First-principles data

Formula & Space group & Case & Method & Result \\
\hline
Sc5Co4Ag & P4/mmm & - & r2SCAN, at 300 K with vibrations & mean atomic volume at T = 300 K (r²SCAN, lattice vibrations included) 16.62 A^3/atom \\
monoclinic Zr4GeTe5 & #12 & - & the Boltzmann equation for a metal (on r2SCAN's electron-phonon coupling, with PBEsol's spin-orbit correction) & conduction-electron mean free path at 300 K calculated with r2SCAN plus any correction for spin-orbit interaction 3.8 nm; phonon-limited electrical resistivity at 300 K (r2SCAN, including any spin-orbit correction) 88.80 micro-ohm cm; 300 K resistivity of 8-nm-wide square nanowires from r2SCAN, corrected for spin-orbit interaction where applicable 76.8 micro-ohm cm; r2SCAN Drude scattering time τ of electrons at 300 K, including any SOC correction 8.2 fs; maximum-to-minimum directional resistivity ratio 4.48; phonon-limited resistivity along the most conductive direction at 300 K 60.12 micro-ohm cm \\
tetragonal Cu2Sr3O4Cl2 & #139 & - & HSE06, on the structure from r2SCAN & clamped-ion dielectric permittivity ε(∞) 4.12 \\
NbNi8 & I4/mmm & - & r2SCAN+rVV10 & volume 11.1 A^3/atom \\
Mg2HgZnSe4 & I-42m & - & r2SCAN+rVV10 & volume 25.7 A^3/atom \\
orthorhombic BeCdSe2 & #33 & - & HSE & calculated smallest direct band-gap energy E_g,dir 2.86 eV \\
hexagonal PdMgDy & #189 & - & r²SCAN & modulus of rigidity (G) 18 GPa; E 49 GPa \\
tetragonal BeCu2GeS4 & #121 & - & phonons at Γ and the response to a field (r2SCAN) & DC dielectric constant specified in the AMSET settings 10.0; effective POP energy 49 meV \\
GaOF & Pmn21 & - & r²SCAN & enthalpy of formation -2.41 eV per atom \\
monoclinic BaKBO3 & #12 & - & r²SCAN & volumetric mass density 4.22 g cm⁻³; E_hull (compound itself excluded from the hull) -10 meV per atom; cohesion energy 5.62 eV per atom \\
TaAu3 & I4/mmm & - & r²SCAN & enthalpy of formation 0.03 eV per atom \\
cubic NiBiSe & #198 & - & r2SCAN+rVV10, with independent particles & extinction coefficient κ of the film at a wavelength of 193 nm 1.99; n (film, λ = 193 nm) 1.58 \\
monoclinic ZnFe2As2O10H2 & #14 & - & r2SCAN+U & magnetization M 0.00 Bohr magnetons per atom \\
Mg2SnGeN4 & Pmn21 & - & r²SCAN & enthalpy of formation -0.60 eV per atom \\
rhombohedral InBiTe2 & #166 & (10-14) facet & r2SCAN+rVV10 & surface energy σ 0.36 J/m2 \\
orthorhombic RhW & #51 & - & GGA-PBEsol & modulus of rigidity (G) 164 GPa; E 420 GPa \\
orthorhombic GaLiTeS & #33 & temperature: 600, bands: hse06, carriers: electrons, doping: 19 & AMSET without the carriers' screening of phonons (r2SCAN's bands fitted to HSE06's, with spin-orbit coupling) & thermoelectric power from AMSET for 10¹⁹ electrons/cm³ at 600 K -502 μV K⁻¹; n-type PF_max at 600 K calculated with AMSET 9.7 μW/(cm K²); peak n-type thermoelectric power factor S²σ at 600 K along the most favorable axis, from AMSET 14.4 μW/(cm K²); AMSET n-type PF_best/PF_worst at 600 K and the optimal doping for the best axis 2.0; peak n-type ZT at 600 K with an assumed lattice thermal conductivity 0.46 \\
monoclinic MgNaBO3 & #15 & - & r2SCAN+rVV10 & volumetric mass density 3.02 g cm⁻³; E_hull (compound itself excluded from the hull) -5 meV per atom; cohesion energy 5.62 eV per atom \\
chalcopyrite MgGeAs2 & - & temperature: 900, bands: hse06, carriers: electrons, doping: 19 & AMSET without the carriers' screening of phonons (r2SCAN's bands fitted to HSE06's, with spin-orbit coupling) & relative contribution of polar optical phonons to electron scattering in the pure crystal at 900 K 85 %; polar optical phonon scattering rate of electrons in the pure crystal at 900 K 42.0 per ps; σ (AMSET, n_e = 10¹⁹ cm⁻³, T = 900 K) 145 S/cm; thermoelectric power from AMSET for 10¹⁹ electrons/cm³ at 900 K -308 μV K⁻¹ \\
BeSiSb2 & I-42d & - & r2SCAN+rVV10 & κ_L along the highest-κ direction at 300 K (r2SCAN, BTE) 82.12 W m⁻¹ K⁻¹ \\
rhombohedral CaHfB2O6 & #148 & - & HSE & calculated E_gap 6.99 eV \\
tetragonal SrGeN & #129 & - & r²SCAN & volumetric mass density 5.19 g cm⁻³; E_hull (compound itself excluded from the hull) 55 meV per atom; cohesion energy 4.16 eV per atom; density of states at the Fermi level 0.20 per eV per atom \\
rhombohedral CrCuSe2 & #160 & - & HSE & calculated E_gap 0.94 eV \\
RuIr2Te6 & C2/m & temperature: 300 & Boltzmann equation in the hybrid HSE06 & mean relative phonon linewidth at 300 K (BTE, HSE06) 0.25 %; coherence fraction κ_C/κ_L at 300 K (HSE06, BTE) 0.43 % \\
tetragonal AlMg2CuSe4 & #121 & - & r²SCAN & volume 23.8 A^3/atom \\
orthorhombic AuZnRbS2 & #66 & - & r²SCAN & volumetric mass density 5.43 g cm⁻³; E_hull (compound itself excluded from the hull) 13 meV per atom; cohesion energy 3.22 eV per atom \\
monoclinic La4Sr3O9 & #9 & (22-1) facet & r²SCAN & surface energy σ 0.87 J/m2 \\
tetragonal ZrCd2O4 & #95 & - & HSE & calculated smallest direct band-gap energy E_g,dir 3.38 eV; calculated band gap with SOC 3.37 eV; volumetric mass density 6.34 g cm⁻³; E_hull (compound itself excluded from the hull) 10 meV per atom \\
orthorhombic VMgLiO4 & #63 & - & DD-r2SCANH & offset of the lowest direct gap above the band gap computed with DD-r²SCANH 0.15 eV \\
triclinic W3ZnK4O12 & #2 & - & r²SCAN & magnetization M 0.00 Bohr magnetons per atom \\
Cu2MnSe4 & Imma & - & phonons alone in PBEsol, with the spins held in order, at 300 K & phonon-limited electron mean free path at 300 K 4.2 nm; intrinsic (phonon-limited) resistivity ρ at 300 K 55.79 micro-ohm cm \\
antifluorite Mg2Si & - & gap: G0W0, wavelength: 365, period: 100, width: 30, height: 150 & r2SCAN+rVV10 with the gap of G0W0@r2SCAN, with independent particles & n (film, λ = 365 nm) 4.98; extinction coefficient κ of the film at a wavelength of 365 nm 4.84 \\